First-principles data

Crystal	Symmetry	Functional	Result
cubic MgZnGe	F$\bar{4}$3m	r2SCAN meta-GGA	ρ$_{ph}$(300 K) along the best-conducting direction (r2SCAN) 20.05 μΩ·cm; resistivity anisotropy ρ$_{max}$/ρ$_{min}$ (r2SCAN) 1; phonon-limited resistivity at 77 K from the Ziman formula (r2SCAN) 3.34 μΩ·cm; r2SCAN phonon-limited TCR at 300 K 0.36 % per K; Drude momentum relaxation time at T = 300 K calculated with r²SCAN 18.0 fs; plasma energy ħω_p (r2SCAN) 3.68 eV
SrMg$_{2}$ Laves phase	-	r2SCAN meta-GGA	ρ$_{ph}$(300 K) along the best-conducting direction (r2SCAN) 21.73 μΩ·cm; resistivity anisotropy ρ$_{max}$/ρ$_{min}$ (r2SCAN) 1.15; phonon-limited resistivity at 77 K from the Ziman formula (r2SCAN) 3.70 μΩ·cm; r2SCAN phonon-limited TCR at 300 K 0.36 % per K; Drude relaxation time at 300 K 16.9 fs; plasma energy ħω_p (r2SCAN) 3.57 eV
tetragonal LiYSbAs	P4/nmm	r2SCAN meta-GGA	ρ$_{ph}$(300 K) along the best-conducting direction (r2SCAN) 10.11 μΩ·cm; resistivity anisotropy ρ$_{max}$/ρ$_{min}$ (r2SCAN) 42.44; phonon-limited resistivity at 77 K from the Ziman formula (r2SCAN) 2.23 μΩ·cm; r2SCAN phonon-limited TCR at 300 K 0.363 % per K; Drude relaxation time at 300 K 22.5 fs; plasma energy ħω_p (r2SCAN) 3.81 eV
LaNiAsN	P4/nmm	r2SCAN meta-GGA	ρ$_{ph}$(300 K) along the best-conducting direction (r2SCAN) 35.24 μΩ·cm; resistivity anisotropy ρ$_{max}$/ρ$_{min}$ (r2SCAN) 2.45; phonon-limited resistivity at 77 K from the Ziman formula (r2SCAN) 6.10 μΩ·cm; phonon-limited temperature coefficient of resistivity α (300 K) 0.38 % per K; Drude momentum relaxation time at T = 300 K calculated with r²SCAN 9.9 fs; plasma energy ħω_p (r2SCAN) 3.35 eV
hexagonal AuPbSb	P6$_{3}$mc	r2SCAN meta-GGA	ρ$_{ph}$(300 K) along the best-conducting direction (r2SCAN) 58.06 μΩ·cm
Sc3Be2Si2As	R-3m	r2SCAN meta-GGA	ρ$_{ph}$(300 K) along the best-conducting direction (r2SCAN) 14.58 μΩ·cm; resistivity anisotropy ρ$_{max}$/ρ$_{min}$ (r2SCAN) 2.53; phonon-limited resistivity at 77 K from the Ziman formula (r2SCAN) 1.49 μΩ·cm; phonon-limited temperature coefficient of resistivity α (300 K) 0.42 % per K; Drude momentum relaxation time at T = 300 K calculated with r²SCAN 19.0 fs; plasma energy ħω_p (r2SCAN) 3.76 eV
hexagonal YCuSi	P6$_{3}$/mmc	r2SCAN meta-GGA	ρ$_{ph}$(300 K) along the best-conducting direction (r2SCAN) 36.46 μΩ·cm; resistivity anisotropy ρ$_{max}$/ρ$_{min}$ (r2SCAN) 2.54; phonon-limited resistivity at 77 K from the Ziman formula (r2SCAN) 6.20 μΩ·cm; r2SCAN phonon-limited TCR at 300 K 0.37 % per K; Drude momentum relaxation time at T = 300 K calculated with r²SCAN 13.3 fs; plasma energy ħω_p (r2SCAN) 2.84 eV
MoBeB	P63/mmc	r2SCAN meta-GGA	ρ$_{ph}$(300 K) along the best-conducting direction (r2SCAN) 7.93 μΩ·cm; resistivity anisotropy ρ$_{max}$/ρ$_{min}$ (r2SCAN) 1.47; phonon-limited resistivity at 77 K from the Ziman formula (r2SCAN) 0.85 μΩ·cm; r2SCAN phonon-limited TCR at 300 K 0.431 % per K; Drude momentum relaxation time at T = 300 K calculated with r²SCAN 13.6 fs; plasma energy ħω_p (r2SCAN) 5.97 eV
tetragonal ordered Mg$_{0.5}$Cd$_{0.5}$CuSb	P$\bar{4}$m2	r2SCAN meta-GGA	ρ$_{ph}$(300 K) along the best-conducting direction (r2SCAN) 19.67 μΩ·cm; resistivity anisotropy ρ$_{max}$/ρ$_{min}$ (r2SCAN) 1.08; phonon-limited resistivity at 77 K from the Ziman formula (r2SCAN) 3.85 μΩ·cm; r2SCAN phonon-limited TCR at 300 K 0.351 % per K; Drude momentum relaxation time at T = 300 K calculated with r²SCAN 20.2 fs; plasma energy ħω_p (r2SCAN) 3.42 eV
fluorite-type PtSn$_{2}$	-	r2SCAN meta-GGA	ρ$_{ph}$(300 K) along the best-conducting direction (r2SCAN) 11.71 μΩ·cm; resistivity anisotropy ρ$_{max}$/ρ$_{min}$ (r2SCAN) 1; phonon-limited resistivity at 77 K from the Ziman formula (r2SCAN) 2.45 μΩ·cm; r2SCAN phonon-limited TCR at 300 K 0.34 % per K; Drude momentum relaxation time at T = 300 K calculated with r²SCAN 12.0 fs; plasma energy ħω_p (r2SCAN) 5.90 eV
tetragonal LiOsAl$_{2}$	P4/mmm	r2SCAN meta-GGA	ρ$_{ph}$(300 K) along the best-conducting direction (r2SCAN) 14.97 μΩ·cm; resistivity anisotropy ρ$_{max}$/ρ$_{min}$ (r2SCAN) 1.15; phonon-limited resistivity at 77 K from the Ziman formula (r2SCAN) 2.06 μΩ·cm; r2SCAN phonon-limited TCR at 300 K 0.39 % per K; Drude momentum relaxation time at T = 300 K calculated with r²SCAN 17.1 fs; plasma energy ħω_p (r2SCAN) 4.18 eV
MgCu4In	F-43m	r2SCAN meta-GGA	ρ$_{ph}$(300 K) along the best-conducting direction (r2SCAN) 8.98 μΩ·cm; resistivity anisotropy ρ$_{max}$/ρ$_{min}$ (r2SCAN) 1; phonon-limited resistivity at 77 K from the Ziman formula (r2SCAN) 1.58 μΩ·cm; r2SCAN phonon-limited TCR at 300 K 0.36 % per K; Drude momentum relaxation time at T = 300 K calculated with r²SCAN 11.5 fs; plasma energy ħω_p (r2SCAN) 6.89 eV
tetragonal ScNi$_{2}$Si$_{2}$	I4/mmm	r2SCAN meta-GGA	ρ$_{ph}$(300 K) along the best-conducting direction (r2SCAN) 11.01 μΩ·cm; resistivity anisotropy ρ$_{max}$/ρ$_{min}$ (r2SCAN) 1.88; phonon-limited resistivity at 77 K from the Ziman formula (r2SCAN) 1.99 μΩ·cm; r2SCAN phonon-limited TCR at 300 K 0.387 % per K; Drude momentum relaxation time at T = 300 K calculated with r²SCAN 11.6 fs; plasma energy ħω_p (r2SCAN) 5.12 eV
trigonal Ni$_{2}$CuBe$_{2}$Si	P$\bar{3}$m1	r2SCAN meta-GGA	ρ$_{ph}$(300 K) along the best-conducting direction (r2SCAN) 7.73 μΩ·cm; resistivity anisotropy ρ$_{max}$/ρ$_{min}$ (r2SCAN) 1.43; phonon-limited resistivity at 77 K from the Ziman formula (r2SCAN) 1.01 μΩ·cm; phonon-limited temperature coefficient of resistivity α (300 K) 0.40 % per K; Drude momentum relaxation time at T = 300 K calculated with r²SCAN 11.3 fs; plasma energy ħω_p (r2SCAN) 7.10 eV
hexagonal Hf$_{3}$AlB$_{4}$	P$\bar{6}$m2	r2SCAN meta-GGA	ρ$_{ph}$(300 K) along the best-conducting direction (r2SCAN) 16.29 μΩ·cm; resistivity anisotropy ρ$_{max}$/ρ$_{min}$ (r2SCAN) 1.88; phonon-limited resistivity at 77 K from the Ziman formula (r2SCAN) 2.26 μΩ·cm; r2SCAN phonon-limited TCR at 300 K 0.41 % per K; Drude momentum relaxation time at T = 300 K calculated with r²SCAN 16.3 fs; plasma energy ħω_p (r2SCAN) 3.94 eV
Li3Pd2	R-3m	r2SCAN meta-GGA	ρ$_{ph}$(300 K) along the best-conducting direction (r2SCAN) 6.56 μΩ·cm; resistivity anisotropy ρ$_{max}$/ρ$_{min}$ (r2SCAN) 1.74; phonon-limited resistivity at 77 K from the Ziman formula (r2SCAN) 1.59 μΩ·cm; r2SCAN phonon-limited TCR at 300 K 0.373 % per K; Drude momentum relaxation time at T = 300 K calculated with r²SCAN 22.8 fs; plasma energy ħω_p (r2SCAN) 4.84 eV